DFT results

formula; symmetry; case; functional; remark; result
monoclinic B2Cu2SSe2Te; No. 5; -; PET-MAD-S 1.6 (machine-learned potential); -; "GH 48.30 GPa; polycrystalline Young's modulus (Hill) 123.2 GPa; ω_max(Γ) of the simulation cell 585.5 cm-1; Cu2B2SSe3–Cu2B2STe3 mixing energy (C2 endmembers as reference) 12.08 meV per atom; polycrystalline Poisson's ratio ν (Hill average) 0.275; isotropic aggregate VP 5.267 km/s"
rhombohedral AlIn2N5Y2; No. 166; -; r2SCAN; without LO-TO splitting; maximum zone-center phonon frequency (no LO-TO splitting) 643 cm-1
orthorhombic CdPbSeSn2Te3; No. 47; -; PBEsol; -; "GH 24.06 GPa; polycrystalline Young's modulus (Hill) 62.16 GPa; ω_max(Γ) of the simulation cell 118.7 cm-1; polycrystalline Poisson's ratio ν (Hill average) 0.292; isotropic aggregate VP 3.378 km/s; transverse wave speed cT in a polycrystalline solid 1.831 km/s"
tetragonal As7Ga2In5; No. 119; -; PBEsol; -; E_form -0.21 eV/atom
hexagonal GeIrPd; No. 189; -; SevenNet-l3i5 (machine-learned potential); -; wavenumber of the lowest-lying optical phonon at the Brillouin zone centre (negative if imaginary) 59.29 cm-1
hexagonal AlHg2; No. 186; -; MACE-MPA-0 (machine-learned potential); -; wavenumber of the lowest-lying optical phonon at the Brillouin zone centre (negative if imaginary) 42.36 cm-1
rhombohedral Cd3Mg2SeTe4; No. 160; -; r2SCAN; -; E_form -0.80 eV/atom
orthorhombic AuBaTe3Y; No. 63; -; PBEsol; -; E_form -1.25 eV/atom
cubic BeCd3Te4; No. 215; -; r2SCAN; -; cell volume per atom 31.7 Å^3/atom
rhombohedral CdO6PbY2; No. 146; cell parameters taken from CdBi2PbO6; LDA; -; calculated bandgap 1.41 eV
tetragonal AlGaNa2O4; No. 82; -; WC; -; cell volume per atom 12.7 Å^3/atom
tetragonal Hf3Se2; No. 139; -; SCAN+rVV10; -; DOS near EF (about ±0.4 eV) 0.335 states/eV per atom
rhombohedral Al3CuGaInO8; No. 160; -; GW (G0W0@r²SCAN); doubtful: a single step from semilocal orbitals may not be sound here; calculated bandgap 1.14 eV
orthorhombic ordered Sc0.5Al0.5N; No. 26; [010] axis strained by +1.5%, remaining dimensions unchanged; PBEsol; -; "mean NN distance 1.950 Å; shortest Al nearest-neighbour distance 1.884 Å"
rhombohedral AsBiHg; No. 160; -; PET-OMat-S (machine-learned potential); doubtful: it relaxed to a cell whose proportions differ from the given one's by over 8%; wavenumber of the lowest-lying optical phonon at the Brillouin zone centre (negative if imaginary) 24.22 cm-1
trigonal Ga4In2PSb5; No. 156; -; TPSSh; -; calculated smallest direct gap 0.242 eV
rhombohedral Cd4S5Te2Zn3; No. 160; at 4.5 GPa; PET-MAD-S 1.6 (machine-learned potential); -; cell volume per atom 23.5 Å^3/atom
trigonal Ga2Ni3Zn; No. 164; -; r2SCAN; -; c-axis resistivity–mean free path product 7.268 10⁻¹⁶ Ω m²
tetragonal CuHfScZn; No. 99; -; PET-OMAD-S (machine-learned potential); -; K0 99 GPa
cubic F6GaNb; No. 225; -; PBEsol; -; "c44 0.74 GPa; polycrystalline Poisson's ratio ν (Hill average) 0.406"
BaGeTe2; R-3m; -; LDA; -; harmonic average of the effective mass of holes over crystal directions 0.395 m0
tetragonal CdMg2O4Zn; No. 82; -; MGGAC; -; electron effective mass m* 0.29 m0
Sc2InAlN4; P2/m; -; GW (G0W0@r²SCAN); -; calculated smallest direct gap 2.741 eV
trigonal BaGe2 (barium digermanide); No. 164; -; HSE06; -; wavenumber of the lowest-lying optical phonon at the Brillouin zone centre (negative if imaginary) 101.1 cm-1